Simulation summary

| Compound | Symmetry | Case | Theory | Result |
|---|---|---|---|---|
| LiPdGa | P-3m1 | - | r²SCAN | DOS at the Fermi level 0.29 per eV per atom |
| silicon(IV) oxide | C2/m | - | r2SCAN shifted to the HSE06 gap | energy at which direct absorption first reaches 1 per micrometre 9.13 eV; calculated absorption onset relative to the band gap 1.49 eV; energy at which direct absorption first reaches 10 per micrometre 9.49 eV; linear absorption coefficient (direct transitions, 589 nm) 0.00 per μm; η_max of an ideal 0.5 μm thick solar cell (direct transitions only) 0.0 % |
| Li3ReH8 | I-42m | - | r²SCAN | electron effective mass 1.20 mₑ |
| Ga2SnSb | I-42d | - | r2SCAN+rVV10 | ε_2^inter(3 eV) 12; ε_2^inter(5 eV) 9.9 |
| Fe2PdPt | P4/mmm | - | r²SCAN | calculated E_g (with SOC) 0.00 eV |
| Ag2Mn3Cl8 | R-3m | - | HSE06 | calculated E_g 4.33 eV |
| Hf4Pd15Al | P4/mmm | - | r²SCAN | electric field gradient V_zz at Al -0.01 ×10²¹ V/m² |
| Y2Fe5Al5 | Pmmm | - | r²SCAN | maximum ρλ over the transport axes 34.9 ×10⁻¹⁶ Ω m² |
| SrAgGe2O6 | C2/c | - | r²SCAN | per-atom electron population of the occupied O(2p) states 5.1; barycentre of the filled part of the O 2p band referenced to the valence band edge E_v -2.64 eV |
| HfMoGa | Imma | - | r²SCAN | bulk modulus B 170 GPa |
| CeIrAl | Pnma | - | r²SCAN | atomic volume 19.7 Å^3/atom |
| Ba2FeS3 | Pnma | - | r2SCAN+rVV10 | distance to the convex hull 10 meV atom⁻¹; cohesive energy per atom 4.94 eV atom⁻¹; density 4.50 g/cm^3 |
| Sc3AlC3 | Pmma | - | r²SCAN | calculated E_g 0.00 eV |
| La4In | P21/c | - | r²SCAN | atomic volume 33.6 Å^3/atom |
| MgIr4Sn6 | I-42m | - | r²SCAN | formation energy from the elements -0.31 eV atom⁻¹ |
| Hf4PS5 | C2/m | - | r²SCAN | electric field gradient V_zz at P 0.35 ×10²¹ V/m²; η_Q(P) 0.13 |
| Sr4Ti3O10 | I4/mmm | - | r²SCAN | per-atom electron population of the occupied Ti(3d) states 2.0; barycentre of the filled part of the Ti 3d band referenced to the valence band edge E_v -3.28 eV; per-atom electron population of the occupied O(2p) states 5.1; barycentre of the filled part of the O 2p band referenced to the valence band edge E_v -2.14 eV |
| CaPd3S4 | Pm-3n | - | r²SCAN | intraband plasma frequency 0.41 eV; Fermi-surface rms average of v_F 2.03 ×10⁵ m/s; ρ_0λ product 680 ×10⁻¹⁶ Ω m² |
| Ba4AgGaS6 | P21/c | - | HSE06 | calculated E_g 2.88 eV |
| Sr3Mn2PuO9 | P-3m1 | - | r2SCAN+U | per-atom electron population of the occupied O(2p) states 5.0; barycentre of the filled part of the O 2p band referenced to the valence band edge E_v -3.05 eV |
| Zn2Si2AsP3 | C2 | - | r²SCAN | electric field gradient V_zz at Zn 1.64 ×10²¹ V/m²; η_Q(Zn) 0.18; magnitude of the Zn quadrupole coupling constant 4.83 MHz; maximum zinc nuclear quadrupole resonance (NQR) frequency 1.44 MHz; electric field gradient V_zz at Si -0.175 ×10²¹ V/m²; η_Q(Si) 0.99 |
| YNiGaAl3 | Cmcm | - | r²SCAN | average Bader charge of Y 1.54 e; average Bader charge of Ni -3.84 e; average Bader charge of Ga -1.03 e; average Bader charge of Al 1.11 e |
| C20H18Br4Cl2I2N2O2 | P-1 | - | r2SCAN+rVV10 | average Bader charge of Cl -0.17 e |
| Nd3Cu4Ge4 | Immm | - | r²SCAN | unscreened intraband plasma energy 3.05 eV; unscreened plasma energy (minimum over polarisation directions) 2.49 eV; lowest plasmon excitation energy 15.00 eV; solar-weighted absorptance of an optically thick sample 51 %; daylight transmission at 10 nm thickness 26 %; spectral width of the hyperbolic regime 0.00 eV |
| copper aluminium ditelluride | I-42d | - | r2SCAN+rVV10 | average Bader charge of Cu 0.21 e; average Bader charge of Al 1.97 e; average Bader charge of Te -1.09 e |
| Y2CoRuSi2 | P-4m2 | - | r²SCAN | spontaneous magnetization 0.010 T; spin polarization ratio at the Fermi level 1 % |
| zirconium(III) chloride | C2/m | - | r2SCAN+rVV10 | electric field gradient V_zz at Zr 6.58 ×10²¹ V/m²; η_Q(Zr) 0.28; magnitude of the Zr quadrupole coupling constant 28.0 MHz; maximum zirconium nuclear quadrupole resonance (NQR) frequency 8.27 MHz |
| Gd2ReB6 | Pbam | Mössbauer hyperfine parameters of 155Gd | r²SCAN | average isomer shift relative to the SmPd3 source 0.41 mm/s |
| Ti2MnSi2 | P4/mbm | - | r²SCAN | magnitude of the Mn quadrupole coupling constant 2.38 MHz; maximum manganese nuclear quadrupole resonance (NQR) frequency 0.714 MHz; electric field gradient V_zz at Si 1.52 ×10²¹ V/m²; η_Q(Si) 0.90 |
| C12H15ClO3 | P21 | - | r2SCAN+rVV10 | distance to the convex hull 169 meV atom⁻¹; cohesive energy per atom 4.71 eV atom⁻¹; density 1.55 g/cm^3 |
| Sr3US7 | Imm2 | - | r2SCAN+rVV10 shifted to the HSE06 gap | RI (long-wavelength limit) 2.23; high-frequency dielectric constant 4.99; n at 589 nm 2.34; Δn (long-wavelength limit) 0.103; birefringence Δn at 589 nm 0.138; energy at which direct absorption first reaches 1 per micrometre 2.57 eV |
| BaPd(PO4)2 | R-3 | - | r²SCAN | elastic stiffness constant C11 166 GPa; elastic stiffness constant C12 37.7 GPa; elastic stiffness constant C13 46.0 GPa; elastic stiffness constant C33 73.5 GPa; elastic stiffness constant C44 57.3 GPa; elastic stiffness constant C14 25.5 GPa |